compound & symmetry & system & functional & result & experimental value \\
\hline
CaTm$_{2}$Se$_{4}$ & P2/m, no. 10 & - & HSE06 hybrid DFT & density 5.95 g/cm³; energy above competing phases 8 meV/atom & CaTm2Se4 (rhombohedral CaHo2Se4 type): density = 5.93 g/cm³ (X-ray density) \\
Sr$_{5}$Ta$_{4}$O$_{15}$ & P$\bar{3}$m1, no. 164 & - & r2SCAN meta-GGA & density 7.27 g/cm³; energy above competing phases 14 meV/atom; cohesive energy 6.79 eV/atom & - \\
LaMn$_{3}$Ga$_{4}$O$_{12}$ & Im$\bar{3}$, no. 204 & - & r2SCAN+U & density 6.31 g/cm³; energy above competing phases 16 meV/atom & - \\
V$_{13}$Mo$_{26}$C$_{26}$O & R3, no. 146 & without spin polarization & r2SCAN meta-GGA & density 8.01 g/cm³; cohesive energy 6.47 eV/atom; states at Fermi level 0.468 per eV per atom & - \\
InGa$_{3}$O$_{6}$ & P$\bar{1}$, no. 2 & - & r2SCAN+rVV10 & density 6.19 g/cm³; energy above competing phases 16 meV/atom; cohesive energy 4.96 eV/atom & - \\
Li$_{2}$PbGeS$_{4}$ & I$\bar{4}$2m, no. 121 & - & r2SCAN meta-GGA & density 4.18 g/cm³; energy above competing phases -14 meV/atom; cohesive energy 3.66 eV/atom & density = 4.244 g/cm³ (tetragonal, 173 K, calculated from X-ray cell) \\
Cs$_{16}$BrF$_{15}$ & Fm$\bar{3}$m, no. 225 & - & r2SCAN meta-GGA & density 5.09 g/cm³; energy above competing phases 95 meV/atom; cohesive energy 3.49 eV/atom & - \\
Na$_{4}$SeS & P4/mmm, no. 123 & - & r2SCAN+rVV10 & density 2.33 g/cm³; energy above competing phases 4 meV/atom; cohesive energy 2.98 eV/atom & - \\
silicon(IV) selenide & Fdd2, no. 43 & without spin polarization & r2SCAN+rVV10 & density 3.74 g/cm³; cohesive energy 3.90 eV/atom & SiSe2 (phase not stated): density = 3.665 g/cm³, cohesive energy = 3.61 eV per atom (heats of formation) \\
Sr$_{2}$SeS & R$\bar{3}$m, no. 166 & - & r2SCAN+rVV10 & density 4.13 g/cm³; energy above competing phases 6 meV/atom; cohesive energy 4.85 eV/atom & - \\
Tm4Zr3O12 & P-1 & - & r2SCAN+rVV10 & density 7.88 g/cm³; energy above competing phases -31 meV/atom & - \\
Dy$_{13}$Tl$_{2}$ & P$\bar{1}$, no. 2 & - & r2SCAN meta-GGA & density 9.12 g/cm³; states at Fermi level 0.84 per eV per atom & - \\
Pt$_{2}$Bi$_{3}$Sb & P2$_{1}$, no. 4 & - & r2SCAN meta-GGA & density 12.55 g/cm³; energy above competing phases 18 meV/atom; cohesive energy 3.78 eV/atom; states at Fermi level 0.25 per eV per atom & - \\
Ba$_{7}$Sr$_{8}$MoO$_{16}$ & C2/m, no. 12 & - & r2SCAN meta-GGA & density 5.59 g/cm³; energy above competing phases 124 meV/atom; cohesive energy 5.18 eV/atom & - \\
La2(SeO3)3 & Pnma & - & r2SCAN meta-GGA & density 5.07 g/cm³; energy above competing phases -158 meV/atom; cohesive energy 4.97 eV/atom & - \\
elemental selenium & R$\bar{3}$, no. 148 & - & r2SCAN+rVV10 & density 4.82 g/cm³; energy above competing phases 24 meV/atom; cohesive energy 2.68 eV/atom & density = 4.71 g/cm³ (rhombohedral Se6); Se (P3121): cohesive energy = 54.3 kcal/mol \\